Computed values

Compound  Symmetry  Method  Result
Sn3Si2Ge  Imm2, No. 44  GFN1-xTB (tight binding)  modulus of rigidity (Hill average) 20.48 GPa; polycrystalline Young's modulus (Hill) 55.64 GPa; VRH Poisson's ratio 0.358; Vickers hardness predicted by an empirical model 3.093 GPa; polycrystalline P-wave velocity 4.355 km s⁻¹; S-wave velocity of the polycrystalline material 2.047 km s⁻¹
AlGa2In2P5  R3m, No. 160  PET-MAD-S 1.6 (machine-learned potential)  modulus of rigidity (Hill average) 39.31 GPa; polycrystalline Young's modulus (Hill) 99.82 GPa; elastic tensor component C11 130.5 GPa; elastic tensor component C12 45.49 GPa; elastic tensor component C13 37.83 GPa; elastic tensor component C33 147.3 GPa
Ca2ZnF6  P-3m1  PET-MAD-S 1.6 (machine-learned potential)  modulus of rigidity (Hill average) 37.51 GPa; polycrystalline Young's modulus (Hill) 100.0 GPa; elastic tensor component C11 134.0 GPa; elastic tensor component C12 72.73 GPa; elastic tensor component C13 81.95 GPa; elastic tensor component C33 169.6 GPa
La2YMgO  P4/mmm, No. 123  MACE-MPA-0 (machine-learned potential)  modulus of rigidity (Hill average) 31.00 GPa; polycrystalline Young's modulus (Hill) 78.04 GPa; elastic tensor component C11 86.84 GPa; elastic tensor component C12 21.13 GPa; elastic tensor component C13 44.88 GPa; elastic tensor component C33 101.3 GPa